We ran r2SCAN+U on NbO₄V in P2/c, monoclinic and found that its splitting between the top valence band and the next same-spin band is 0.00 eV.
When AmF₈K₃ in I4/mmm, tetragonal is calculated with r2SCAN, the F-site V_zz is 9.31 ×10²¹ V/m² and the (V_xx − V_yy)/V_zz at the F site is 0.04.